Calculations on the TS of the protolysis Al(CH3)2Cl(g) + HI(g) → Al(CH3)2I(g) + HCl(g) (singlet path) with ωB97X-D3(BJ) yield a H-Cl distance (forming bond) of 1.64 Å and a H-Cl Mayer bond order (forming bond) of 0.35. Calculations on Zr5RuSb3 [P63/mcm] (r2SCAN structure) with r²SCAN + SOC + Boltzmann transport with a constant mean free path (remark: not checked against measurements) yield a transverse orbital magnetoresistance Δρ/ρ (averaged over three axes, with field times mean free path at 100 T nm) of 6.1 %, a transverse orbital magnetoresistance Δρ/ρ (averaged over three axes, with field times mean free path at 1000 T nm) of 120 %, a longitudinal orbital magnetoresistance Δρ/ρ (averaged over three axes, with field times mean free path at 100 T nm) of 3.5 % and a longitudinal orbital magnetoresistance Δρ/ρ (averaged over three axes, with field times mean free path at 1000 T nm) of 40 %. Calculations on the reaction Si-Si + H2O → Si-OH + H-Si of one molecule with one Si-Si bond in amorphous SiOₓ with x = 1.75 (modelled as Si40O70) (at one 2.35 Å bond picked for a low product and as typical, with the attacked Si bonded to 3 O and 1 Si, and the leaving Si to 3 O and 1 Si at angles of 102°, 103° and 132° to the bond) with transition-state theory on r²SCAN+rVV10 (remark: not checked against measurements; the glass is a bond-switching model; other bonds change too; no tunnelling or back reaction) yield a log10 of the prefactor in s⁻¹ (including the zero-point term, 900 °C) of 11.9. With RPBE//r²SCAN+rVV10, we obtain for the reaction O-SiMe3* + Al2Me6 → O-Al2Me5* + SiMe4 (inhibitor's displacement; following O-H* + SiMe3(NMe2) → O-SiMe3* + HNMe2; the grafted Si is bonded to one O of the surface) on hydroxyl-covered α-Al2O3(0001) surface bearing 15.3 bridging OH groups nm⁻² (1.37 nm² cell) (remark: not checked against measurements) an adsorption energy before reaction (negative if bound) of 0.41 eV and a reaction energy (from the separated reactants to the separated products, at the best site found) of -0.93 eV.